Calculated properties

- MoC (space group P6̄m2), point defect Ru_C, chemical potentials bounded by the elemental phases or spontaneous vacancy formation, competing compounds not considered: PBEsol on r2SCAN geometries (remark: not checked against measurements; may not be converged with the cell's size) solution energy of Ru under Mo-rich conditions, relative to bulk Ru 6.66 eV, solution energy of Ru under C-rich conditions, relative to bulk Ru 7.11 eV